Computed values

gas-phase MnO⁺ production via e⁻ + MnO(OH) → MnO⁺ + OH + 2e⁻
functional: PBE0-D3(BJ)//ωB97X-D3(BJ)
remark: not checked against measurements
thermochemical threshold at 0 K: 12.18 eV

gas-phase dissociative ionization e⁻ + HfCp(NMe2)2 → Hf(NMe2)2⁺ + Cp + 2 e⁻
functional: PBE0-D3(BJ)//ωB97X-D3(BJ)
remark: not checked against measurements
thermochemical threshold at 0 K: 9.85 eV

the gas-phase dissociative ionization e⁻ + TaF4(OtBu) → TaF4 + OtBu⁺ (rearranged) + 2 e⁻
functional: B2GP-PLYP-D3(BJ)//ωB97X-D3(BJ)
remark: not checked against measurements
thermochemical threshold at 0 K: 10.82 eV

dissociative electron ionisation of an isolated ZrH₂ molecule into ZrH⁺, atomic hydrogen and 2 outgoing electrons
functional: r2SCAN-D4//ωB97X-D3(BJ)
remark: not checked against measurements
thermochemical threshold at 0 K: 9.67 eV

gas-phase dissociative electron attachment e⁻ + Hf(MeCp)Me(OMe) → HfMe(OMe)⁻ + MeCp
functional: B2GP-PLYP-D3(BJ)//ωB97X-D3(BJ)
remark: not checked against measurements
thermochemical threshold at 0 K: 4.26 eV

gas-phase AlH⁺ production via e⁻ + AlH(NCO) → AlH⁺ + NCO + 2e⁻
functional: ωB97M-V//ωB97X-D3(BJ)
remark: not checked against measurements
thermochemical threshold at 0 K: 11.84 eV

gas-phase dissociative electron attachment e⁻ + In(OiPr)2 → In(OiPr)⁻ + OiPr
functional: B2GP-PLYP-D3(BJ)//ωB97X-D3(BJ)
remark: not checked against measurements
thermochemical threshold at 0 K: 1.10 eV

the gas-phase dissociative electron attachment e⁻ + CH3CHF2 → CH3CF2⁻ + H, parent molecule: 1,1-difluoroethane
functional: CCSD(T)//ωB97X-D3(BJ)
remark: not checked against measurements
thermochemical threshold at 0 K: 3.57 eV

gas-phase ion-pair formation e⁻ + InMe2(CH2SiMe3) → InMe(CH2SiMe3)⁺ + CH3⁻ + e⁻
functional: r2SCAN-D4//ωB97X-D3(BJ)
remark: not checked against measurements
thermochemical threshold at 0 K: 8.20 eV

the gas-phase dissociative electron attachment e⁻ + Ta(O)Me2 → TaMe2 + O⁻
functional: CCSD(T)//ωB97X-D3(BJ)
remark: not checked against measurements; spin-contaminated
thermochemical threshold at 0 K: 6.96 eV

gas-phase dissociative ionization e⁻ + Si(CH2Ph)(OMe)3 → Si(CH2Ph)(OMe)2⁺ + OCH3 + 2 e⁻
functional: ωB97M-V//ωB97X-D3(BJ)
remark: not checked against measurements
thermochemical threshold at 0 K: 10.95 eV

gas-phase ion-pair formation e⁻ + Hf(OMe)3(SMe) → Hf(OMe)2(SMe)⁺ + OCH3⁻ + e⁻
functional: B2GP-PLYP-D3(BJ)//ωB97X-D3(BJ)
remark: not checked against measurements
thermochemical threshold at 0 K: 9.76 eV

gas-phase dissociative electron attachment e⁻ + BCl2(dmae) → BCl2⁻ + dmae, dmae: 2-dimethylaminoethoxo
functional: B2GP-PLYP-D3(BJ)//ωB97X-D3(BJ)
remark: not checked against measurements
thermochemical threshold at 0 K: 5.19 eV

the gas-phase dissociative ionization e⁻ + GeH(OH) → Ge(OH) + H⁺ + 2 e⁻
functional: ωB97M-V//ωB97X-D3(BJ)
remark: not checked against measurements
thermochemical threshold at 0 K: 16.30 eV

dissociative electron ionisation of an isolated CHF₃ molecule into CHF₂⁺, atomic fluorine and 2 outgoing electrons
functional: B2GP-PLYP-D3(BJ)//ωB97X-D3(BJ)
remark: this method's mean absolute error is over its lab check's limit
thermochemical threshold at 0 K: 14.02 eV

gas-phase dissociative electron attachment e⁻ + InMe3(PH3) → InMe2(PH3)⁻ (as loosely held pieces) + CH3
functional: B2GP-PLYP-D3(BJ)//ωB97X-D3(BJ)
remark: not checked against measurements
thermochemical threshold at 0 K: 1.63 eV

reaction TiClBr(g) + e⁻ → TiCl(g) + Br⁻(g)
functional: B2GP-PLYP-D3(BJ)//ωB97X-D3(BJ)
remark: not checked against measurements
thermochemical threshold at 0 K: 1.20 eV

gas-phase dissociative ionization e⁻ + SiCl(NHMe) → Si(NHMe) + Cl⁺ + 2 e⁻
functional: B2GP-PLYP-D3(BJ)//ωB97X-D3(BJ)
remark: not checked against measurements
thermochemical threshold at 0 K: 17.34 eV

gas-phase dissociative electron attachment e⁻ + InMeF → InMe⁻ + F
functional: ωB97M-V//ωB97X-D3(BJ)
remark: not checked against measurements
thermochemical threshold at 0 K: 3.54 eV

gas-phase dissociative electron attachment e⁻ + NbEtF4 → NbEtF3 + F⁻
functional: ωB97M-V//ωB97X-D3(BJ)
remark: not checked against measurements
thermochemical threshold at 0 K: 1.98 eV

gas-phase dissociative ionization e⁻ + CuCl(SMe2) → CuCl⁺ + Me2S + 2 e⁻
functional: ωB97M-V//ωB97X-D3(BJ)
remark: not checked against measurements
thermochemical threshold at 0 K: 11.74 eV

the gas-phase dissociative electron attachment e⁻ + GeHBr3 → GeHBr2⁻ + Br
functional: ωB97M-V//ωB97X-D3(BJ)
remark: not checked against measurements
thermochemical threshold at 0 K: 0.04 eV

the gas-phase dissociative ionization e⁻ + CHFBr → CFBr⁺ + H + 2 e⁻
functional: CCSD(T)//ωB97X-D3(BJ)
remark: not checked against measurements
thermochemical threshold at 0 K: 13.07 eV

reaction FeI₂(CO)₂(g) + e⁻ → FeI(CO)₂(g) + I⁻(g)
functional: ωB97M-V//ωB97X-D3(BJ)
remark: not checked against measurements; a ground state's spin is unsure
thermochemical threshold at 0 K: -0.89 eV

gas-phase EI fragmentation ScH₂(NH₂) + e⁻ → [ScH(NH₂)]⁺ (rearrangement ion) + H + 2e⁻
functional: B2GP-PLYP-D3(BJ)//ωB97X-D3(BJ)
remark: not checked against measurements; a ground state's spin is unsure
thermochemical threshold at 0 K: 9.43 eV

CHClBr + Br⁺ + 2e⁻ channel in the electron ionization of gas-phase CHClBr₂
functional: CCSD(T)//ωB97X-D3(BJ)
thermochemical threshold at 0 K: 14.18 eV

gas-phase dissociative electron attachment e⁻ + BMeCl2 → BMeCl⁻ + Cl
functional: PBE0-D3(BJ)//ωB97X-D3(BJ)
remark: not checked against measurements
thermochemical threshold at 0 K: 4.70 eV

gas-phase ion-pair formation e⁻ + ZrCl3(NHMe) → ZrCl2(NHMe)⁺ + Cl⁻ + e⁻
functional: B2GP-PLYP-D3(BJ)//ωB97X-D3(BJ)
remark: not checked against measurements
thermochemical threshold at 0 K: 8.42 eV

the gas-phase dissociative ionization e⁻ + GaH2Et → GaHEt⁺ + H + 2 e⁻
functional: PBE0-D3(BJ)//ωB97X-D3(BJ)
remark: not checked against measurements
thermochemical threshold at 0 K: 9.59 eV

reaction BClI(g) + e⁻ → BI(g) + Cl⁻(g)
functional: B2GP-PLYP-D3(BJ)//ωB97X-D3(BJ)
remark: not checked against measurements
thermochemical threshold at 0 K: 0.28 eV

gas-phase ion-pair formation e⁻ + Ga(iPr)3 → Ga(iPr)2⁺ + iPr⁻ + e⁻
functional: ωB97M-V//ωB97X-D3(BJ)
remark: not checked against measurements
thermochemical threshold at 0 K: 8.71 eV

reaction CoClBr(g) + e⁻ → CoCl(g) + Br⁻(g)
functional: ωB97M-V//ωB97X-D3(BJ)
remark: not checked against measurements
thermochemical threshold at 0 K: 0.27 eV